DFT results

formula; symmetry; theory; remark; energy of mixing from Au and Pd in the Im-3m structure [meV/atom]
AuPd3; #225; EAM (force field); doubtful: the cell and its end members may not have kept one structure; -30.47
Au3Pd; #225; EAM (force field); doubtful: the cell and its end members may not have kept one structure; -25.84